{"compound": "HfSnWSe6", "space_group": "P1", "method": "r2SCAN+rVV10", "volumetric mass density [g/cm³]": 6.60, "energy relative to the most stable decomposition products [meV atom⁻¹]": 49, "cohesive energy of the solid [eV/atom]": 4.68}
{"compound": "VIn2MgLi2O6", "space_group": "C2/m", "method": "r2SCAN+U", "volumetric mass density [g/cm³]": 5.48, "energy relative to the most stable decomposition products [meV atom⁻¹]": 115}